Sr₂CaP₄ [#43] by r2SCAN+rVV10 and r2SCAN (remark: signs depend on the cell's orientation) → piezoelectric charge coefficient d15 4.1 pC/N, piezoelectric charge coefficient d24 2.2 pC/N, piezoelectric charge coefficient d31 0.9 pC/N, piezoelectric charge coefficient d32 1.5 pC/N, piezoelectric charge coefficient d33 -1.3 pC/N
CaN [#12], calculated at 300 K by r2SCAN → median phonon group velocity (heat-carrying modes, minimum-κ direction) 2.2 km s⁻¹, median phonon scattering time for heat-carrying modes in the direction of poorest heat conduction 7.3 ps
Cd₂Sn₂As₃P [#5] by r2SCAN+SOC (remark: The undoped crystal's own electrons and holes change the coefficient by 10 μV/K or more up to 10¹⁸ per cm³ at 300 K, up to 10¹⁹ at 600 K and up to 10¹⁹ at 900 K, and the second set's often at heavier doping and lower temperature too. Those values, of which some even have their sign reversed, hang on the gap, and on giving electrons and holes the same relaxation time. r2SCAN usually makes a gap too narrow. HSE06 gives these bands a gap of 0.50 eV) → undoped thermopower at 300 K with ∇T along the direction of best electrical conduction -203 uV/K, undoped thermopower at 600 K with ∇T along the direction of best electrical conduction -118 uV/K, undoped thermopower at 900 K with ∇T along the direction of best electrical conduction -85 uV/K, thermoelectric power of the undoped crystal along its second-best conducting axis at 300 K -233 uV/K, thermoelectric power of the undoped crystal along its second-best conducting axis at 600 K -127 uV/K, thermoelectric power of the undoped crystal along its second-best conducting axis at 900 K -94 uV/K
VMoO5 [P4/n] by r2SCAN+U+rVV10 → maximum phonon frequency 1035 cm^-1, maximum ωLO(Γ) 1006 cm^-1, phonon band centre 412 cm^-1, TD derived from the average phonon frequency 791 K, widest phononic band gap 341 cm^-1, ZPE 76.7 meV/atom